Simulation summary

reaction Ru(cymene)(chd)* → Ru(cymene)* + chd* on Ru(0001) precovered with 0.6 cymene per nm², 1.59 nm² cell, chd: 1,3-cyclohexadiene, cymene: p-cymene by optB88-vdW//rev-vdW-DF2 (remark: the same calculation in rev-vdW-DF2 missed its lab check on clean surfaces' barriers; the clean surface's value is doubtful; DFT didn't follow the whole path; the saddle is mainly another motion than the bond's breaking; it binds differently on the clean surface) => energy of the transition state less that on the clean surface, both relative to the gas 2.61 eV